Simulation summary

[RPBE] Σ33 (118)[1-10] STGB in FCC Cu (remark: not checked against measurements; a lower structure may exist; may depend on the cell's size): separation work = 2.19 J/m^2